Simulation summary

Q: What does rev-vdW-DF2 give for the band of the wag of SiH2 bonded to Cl and Si (one mode per cell) at the reacting site after the step SiH2Cl2(g) → SiH2Cl* + Cl* (at the two atoms of one dimer (bare Si and bare Si)) on otherwise hydrogen-saturated 2×1 silicon (001) surface (supercell cross-section 2.4 nm²) (remark: not checked against measurements; the product may have lower forms)?
A: The integrated IR absorption intensity per cell, polarised along the surface normal is 97 km/mol.

Q: What does GGA-PBEsol give for the band of the O-H stretch of OH bonded to Hf and Si (one mode per cell) at the reacting site after the step O-H* + Hf(OMe)4 → O-Hf(OMe)3* + MeOH on α-cristobalite SiO2(101) with 4.9 single silanols per nm² (1.6 nm² cell) (remark: not checked against measurements; the product may have lower forms; rough, from few k-points)?
A: The infrared intensity per cell, sum of the two in-plane polarizations is 200 km/mol.

Q: What does GGA-PBEsol give for the band of the N-C stretch of CH2 bonded to C and N (mixed with the N-C stretch of CH3 bonded to N; rock of CH3 bonded to C; 2 modes per cell) at the reacting site after the step N-H* + Hf(NEtMe)4 → N-Hf(NEtMe)3* + HNEtMe on β-Si₃N₄(0001) with 6.0 NH₂/nm² and 6.0 NH/nm² (supercell cross-section 1.5 nm²) (remark: not checked against measurements; the product may have lower forms)?
A: The integrated IR absorption intensity per cell, polarised along the surface normal is 11 km/mol.

Q: What does rev-vdW-DF2 give for the band of the umbrella of CH3 bonded to Si (mixed with the bend of CH bonded to three C; 2 modes per cell) at the reacting site after the step C-H* + SiMe3(NMe2) → C-SiMe3* + HNMe2 on hydrogen-terminated diamond (111) surface with one H on each surface C (supercell cross-section 0.9 nm²) (remark: not checked against measurements; the product may have lower forms)?
A: The integrated IR absorption intensity per cell, polarised along the surface normal is 6.2 km/mol.

Q: What does GGA-PBEsol give for the band of the symmetric C-H stretch of CH3 bonded to N (6 modes per cell) at the reacting site after the step O-H* + Hf(NMe2)4 → O-Hf(NMe2)3* + HNMe2 on Ge(100)-(2×1), with one OH and one H on each dimer, and every OH on the same side of the row (1.3 nm² cell) (remark: not checked against measurements; the product may have lower forms; rough, from few k-points)?
A: The infrared intensity per cell, sum of the two in-plane polarizations is 700 km/mol.

Q: What does GGA-PBEsol give for the band of the bend of OH bonded to two Al (the 2nd highest in wavenumber of 3 such; one mode per cell) at the reacting site before the step O-H* + Hf(MeCp)2Me(OMe) → O-Hf(MeCp)2(OMe)* + CH4 on hydroxylated α-Al2O3(0001), with 15.3 bridging OH per nm² (1.4 nm² cell) (remark: not checked against measurements; less sure, as it couples to atoms that were held)?
A: The integrated IR absorption intensity per cell, polarised along the surface normal is 0.1 km/mol.

Q: What does GGA-PBEsol give for the band of the bend of OH bonded to two Hf (the lower in wavenumber of 2 such; 3 modes per cell) at the reacting site before the step O-H* + HfI4 → O-HfI3* + HI on hydroxylated monoclinic HfO2(-111), with 2.3 terminal OH and 2.3 bridging OH per nm² (1.3 nm² cell) (remark: not checked against measurements)?
A: The integrated IR absorption intensity per cell, polarised along the surface normal is 80 km/mol.

Q: What does GGA-PBEsol give for the band of the bend of OH bonded to three La (mixed with the skeletal bend at OH bonded to three La; antisymmetric La-O stretch of OH bonded to three La; the 6th highest in wavenumber of 6 such; 10 modes per cell) on hydroxylated (0001) face of La₂O₃ in the hexagonal phase with an areal density of 10.0 OH per nm² (supercell cross-section 1.2 nm²) (remark: not checked against measurements; one of several forms of this termination; less sure, as it couples to atoms that were held)?
A: The integrated IR absorption intensity per cell, polarised along the surface normal is 42 km/mol.

Task: estimate the r2SCAN+rVV10 result for the band of the rock of CH3 bonded to N (the 3rd highest in wavenumber of 4 such; one mode per cell) at the reacting site after the step SiMe3(NMe2) → SiMe3* + NMe2* on bare AlN(10-10) (supercell cross-section 0.9 nm²) (remark: not checked against measurements; the product may have lower forms).
Answer: integrated IR absorption intensity per cell, polarised along the surface normal 0.0 km/mol

Q: What does GGA-PBEsol give for the band of the O-H stretch of hydrogen-bonded OH2 bonded to Ga (the highest in wavenumber of 5 such; one mode per cell) on GaN(0001) covered by 3/4 ML OH + 1/4 ML H₂O at Ga atop sites (supercell cross-section 1.0 nm²) (remark: not checked against measurements; the slab has an unscreened polarization field)?
A: The integrated IR absorption intensity per cell, polarised along the surface normal is 1.1 km/mol.

Task: estimate the GGA-PBEsol result for the band of the antisymmetric C-H stretch of CH3 bonded to C (2 modes per cell) at the reacting site after the step EtSH → SEt* + H* (EtSH dissociates at a bond to H) on clean Ru(0001) (supercell cross-section 1.0 nm²) (remark: not checked against measurements; the product may have lower forms).
Answer: integrated IR absorption intensity per cell, polarised along the surface normal 2.3 km/mol